* sixfold-coordinated site on the α-AlF3 (01-12) surface, reaction Al(PMe3)* + 3 F* → Al vacancy + AlF3(PMe3)(g) at a top Al atom (originally bonded to 6 F), cell area 1.92 nm²: ωB97M-V//r2SCAN+rVV10 (remark: not checked against measurements; a state may be metastable) desorption energy of the etch product 5.72 eV
* (101) surface of α-cristobalite SiO2 with 4.9 Q³ silanols/nm², band of the O-H stretch of hydrogen-bonded OH bonded to Hf and Si (one mode per cell) at the reacting site before the step O-HfBr3* + H2O → O-HfBr2(OH)* + HBr (earlier: HfBr4 binds at O-H and loses Br as HBr), simulation cell of 1.6 nm²: rev-vdW-DF2 (remark: not checked against measurements) infrared intensity (per cell, field normal to the surface) 1.1 km/mol